HSE gives the (11-20) surface of TlCdSbCl6 (P312) (10.2 Å film) a calculated minimum vertical band gap of 4.339 eV.

PBEsol+SOC gives the half-Heusler ScPtSn (110) surface (d_slab = 11.2 Å) an electronic density of states near the Fermi level (within about 0.2 eV) of 0.756 states/eV per atom.

r²SCAN+rVV10 predicts that hexagonal In2BiSb3 (indium bismuth antimonide) (No. 187) has a calculated band gap of 0.00 eV.

rVV10 predicts that the point defect Bi_Ta in 2H-TaS2 (12.5% Bi-doped) (remark: doubtful: the cells may differ in a second way, such as a distortion that only some of them made, so their differences needn't come from the stated change) has an electronic density of states near the Fermi level (within about 0.4 eV) of 0.532 states/eV per atom.

GGA-PBEsol gives Ti8AlSb2 (C2/m) an elastic Debye temperature θD of 308.4 K.

WC gives the (110) facet of cubic Cs2MnCl6 (cesium manganese chloride) (No. 225) (d_slab = 7.2 Å) a conduction band minimum below the vacuum level of 4.92 eV.

r²SCAN gives Mo2AsP (P-6m2) an electronic density of states near the Fermi level (within about 0.4 eV) of 0.420 states/eV per atom.

PBE0 predicts that tetragonal CsKSe (cesium potassium selenide) (No. 129) has a volume of 40.2 Å^3/atom.

HSE predicts that the point defect Ca_Ba (7-fold site) in orthorhombic Ba2SiO4 (1 out of 8) has a calculated largest eigenvalue gap in the neighborhood of the Fermi level of 6.421 eV and a calculated E_LUMO − E_HOMO of 6.421 eV.

B3PW91 predicts that monoclinic ScHOSe (No. 11) has a calculated band gap of 2.74 eV.

SOGGA gives the orthorhombic intermetallic V11Ru (001) surface (No. 71) (d_slab = 6.2 Å) a vacuum work function of 4.84 eV.

r²SCAN predicts that rhombohedral Ca4Se3 (calcium selenide) (No. 166) has a unit-cell parameter a of 4.159 Å, a lattice constant c of 40.82 Å, a calculated density of 3.236 g/cm³, an average nearest-neighbor distance ⟨dNN⟩ of 2.956 Å and a min. internuclear distance of 2.954 Å.

RS-DDH gives the point defect Sc_La in rhombohedral Ba2LaTaO6 (barium lanthanum tantalum oxide) (No. 148) (1 out of 4) a calculated largest eigenvalue gap in the neighborhood of the Fermi level of 5.370 eV and a calculated E_LUMO − E_HOMO of 5.370 eV.

r²SCAN predicts that α-MnMoO4 (C2/m) (remark: not the ground state) has a max. atomic spin moment ms of 4.269 Bohr magnetons.

HISS+SOC gives a 2D slab of monoclinic In3GaSe4 (indium gallium selenide) (No. 8) (1-layer slab) (remark: doubtful) a hole effective mass mh* harmonically averaged over directions of 6.381 m_0.

HSE gives the tetragonal intermetallic Zr2AgIn (110) surface (No. 123) (d_slab = 4.4 Å) (remark: doubtful: it includes the strain energy of another functional's geometry) a surface energy per unit area of 1.43 J m-2.

HSE predicts that rhombohedral KBr3 (potassium bromide) (No. 166) has a calculated largest eigenvalue gap in the neighborhood of the Fermi level of 3.113 eV and a calculated E_LUMO − E_HOMO of 3.113 eV.

optPBE-vdW predicts that cubic intermetallic WCr2 (No. 227) has an electronic density of states near the Fermi level (within about 0.4 eV) of 1.334 states/eV per atom.

PET-MAD-S 1.6 (machine-learned potential) predicts that the tetragonal CaRuAsF (100) surface (No. 129) (d_slab = 8.1 Å) has a surface energy per unit area of 1.34 J m-2.

optB88-vdW gives the (11-20) facet of hexagonal TiIrGe (titanium iridium germanide) (No. 187) (d_slab = 4.2 Å) an electronic density of states near the Fermi level (within about 0.2 eV) of 0.967 states/eV per atom.

HSE predicts that the tetragonal intermetallic Mg4ScRh5 (110) surface (No. 123) (d_slab = 4.4 Å) has an electronic density of states near the Fermi level (within about 0.2 eV) of 0.457 states/eV per atom.

HSE predicts that the point defect Au_Mg in chalcopyrite MgGeAs2 (1 out of 8) (remark: doubtful: it includes the strain energy of another functional's geometry) has a substitution energy E_sub of 1.98 eV.

GGA-PBEsol gives a neutral Te vacancy (next to 2 Sn and 1 Zr) in ZrSnTe4 (Imma) (24-atom cell) an electronic density of states near the Fermi level (within about 0.4 eV) of 0.434 states/eV per atom.

B1WC gives monoclinic ZnWO4 a calculated largest eigenvalue gap in the neighborhood of the Fermi level of 4.261 eV and a calculated E_LUMO − E_HOMO of 4.261 eV.